Simulation summary

compound, space group, theory, mean AM spin splitting at the HSE06 level [eV]
ZnMnO2, Pna21, a study of an altermagnet's splitting in HSE06 (with r2SCAN's k-mesh correction), 0.013